Computed values

clean (111) surface of aluminum, surface Al atom (bonded to H and 7 Al; 0.2 Å above the adsorbate-free surface's top heavy atom) beside the adsorbed product of the step H2O → OH* + H* (H2O dissociates at a bond to H), at a coverage of 0.91/nm² by PBEsol ΔSCF on r²SCAN+rVV10 geometries (remark: its lab check passed, but had no case like this; the product may have lower forms) => Al 2p3/2 core-level binding energy relative to EF (calibrated against one experimental peak) 72.62 eV, XPS chemical shift of Al 2p3/2 from the substrate component -0.02 eV
F-covered AlN(0001) (3 F per 4 topmost Al), surface Al atom (bonded to 3 N, and to O of the adsorbate; 1.8 Å below the adsorbate-free surface's top heavy atom; Al-N 1.86 to 1.88 Å, Al-adsorbate O 1.93 Å) beside intact adsorbed acetylacetone (enol), at a coverage of 1.00/nm² by HSE06 ΔSCF on r²SCAN+rVV10 geometries (remark: its lab check passed, but had no case like this; the slab has an unscreened polarization field; the slab's own field lowers the top's lines by roughly 0.55 eV against the substrate's; its calibration, in a metal, may not carry over; a bond of the surface opens) => EB(Al 2p3/2) (adsorbate-free surface E_vac = 0, calibrated to one experimental line) 80.54 eV
bare α-Al2O3(0001), surface Al atom (bonded to 3 O, and to C of the adsorbate; 0.5 Å above the adsorbate-free surface's top heavy atom) beside intact adsorbed C2H2, coverage 0.73 per nm² by HSE06 ΔSCF on r²SCAN+rVV10 geometries (remark: its calibration, in a metal, may not carry over) => EB(Al 2p3/2) (adsorbate-free surface E_vac = 0, calibrated to one experimental line) 78.07 eV
silicon (100) surface in the 2×1 reconstruction with one fluorine atom bonded to each dimer atom, Al atom (bonded to 3 C, and to F of the surface) of intact adsorbed AlEt3, at a coverage of 0.85/nm² by HSE06 ΔSCF on r²SCAN+rVV10 geometries (remark: its lab check passed, but had no case like this; its calibration, in a metal, may not carry over; at best metastable, as a reacted form is lower) => EB(Al 2p3/2) (adsorbate-free surface E_vac = 0, calibrated to one experimental line) 77.72 eV
amorphous SiO2 with 4.1 OH groups/nm², Al atom (in C4H10AlO; bonded to O and C, and to 2 O of the surface) of the adsorbed product of the step O-H* + AlMe2(OiPr) → O-AlMe(OiPr)* + CH4, at a coverage of 0.69/nm² by r²SCAN ΔSCF on r²SCAN+rVV10 geometries (remark: its lab check passed, but had no case like this; one small patch, and a learned potential made the glass; the surface is metastable, as it has a lower form; its calibration, in a metal, may not carry over; the product may have lower forms) => EB(Al 2p3/2) (adsorbate-free surface E_vac = 0, calibrated to one experimental line) 79.62 eV